Simulation summary

crystal  space group  functional  calculated E_g^dir − E_g (optimally tuned hybrid) [eV]
Zn2SnON2  I-4m2  an optimally tuned hybrid (PBE-based, with a spin-orbit correction)  0.00